Computed values

HSE06 gives a N-on-B antisite defect adjacent to Al incorporated on the B sublattice (N_B–Al_B) in hexagonal BN (charge state +1, total spin S = 1/2, near-C1 symmetry, experimental lattice constants) a spin population summed over all Al atoms of 0.01 electrons, a spin population summed over all B atoms of 0.09 electrons and a spin population summed over all N atoms of 0.89 electrons.

DD-PBE0 on HSE06 geometries predicts that O incorporated on the N sublattice adjacent to Mg incorporated on the Al sublattice (O_N–Mg_Al) in AlN (Q = +1, S = 1/2, point group ~Cs) has a spin population summed over all Al atoms of -0.01 electrons, a spin population summed over all Mg atoms of 0.03 electrons, a spin population summed over all N atoms of 0.98 electrons and a spin population summed over all O atoms of 0.00 electrons.